Simulation summary

We ran TPSS on ordered TiSi0.5Ge0.5O4 [Immm, orthorhombic] and found that its calculated band gap is 1.29 eV.
When ordered Ge0.75Si0.25O2 [C2/m, monoclinic] (+1.5% strain applied along the [100] axis) is calculated with PET-OMat-S+D3(BJ) (machine-learned potential), the energy relative to the unstrained cell is 1.195 meV/atom and the uniaxial stress, positive in tension is 2.841 GPa.
When BiIn2GaSe6 [R3, rhombohedral] is calculated with HSE06@PBE, the calculated band gap is 1.16 eV.
When SrSc2B2O7 [R32, rhombohedral] (at the lattice parameters of BaSc2B2O7) is calculated with HSE06 hybrid DFT, the calculated band gap is 5.84 eV.
We ran PET-MAD-S 1.6+D3(BJ) (machine-learned potential) on ordered In0.8Ga0.2P0.2Sb0.8 [Cm, monoclinic] (biaxially strained by -1% in the (010) plane) and found that its energy relative to the unstrained cell is 1.903 meV/atom and its mean in-plane stress, positive in tension is -0.974 GPa.
When Sr2AlVO6 [Fm-3m, cubic] is calculated with CHGNet 0.3.0 (machine-learned potential), the volume is 11.3 Å³/atom.
We ran DFT (PBE) on Sc9Ni5Ge8 [Immm] and found that its net magnetic moment is 0.00 μB/atom.
When 2H-tin disulfide [P-3m1, trigonal] (sheared by +2.25% between the [11-20] and [0001] axes) is calculated with GW (G₀W₀@PBE), the calculated smallest direct gap is 2.495 eV. In the lab, unstrained SnS2 (CdI2 type (C6), P-3m1) shows a smallest direct gap of 2.88 eV (direct transition, optical absorption).
When a freestanding sheet of ordered MgI1.25Br0.75 is calculated with HSE06@PBE, the electron affinity is 2.43 eV.
When GaB3N2As2 [R3m, rhombohedral] (at the lattice parameters of GaB3N2P2) is calculated with vdW-DF-C09, the density of states within about 0.2 eV of the Fermi level is 0.034 states/eV per atom.
We ran DFT (PBEsol) on PdPtSn8 [C222, orthorhombic] (uniaxial strain ∥ [100]: +3%, transverse dimensions constant) and found that its energy relative to the unstrained cell is 7.540 meV/atom and its uniaxial stress, positive in tension is 3.383 GPa.
When NbSSe [P3m1, trigonal] is calculated with PBE+D3(BJ), the lattice constant a is 3.357 Å, the lattice constant c is 23.65 Å, the density is 5.866 g/cm³, the mean distance to the nearest neighbour is 2.516 Å, the shortest distance from S to its first shell of neighbours is 2.459 Å and the longest distance from S to its first shell of neighbours is 2.476 Å.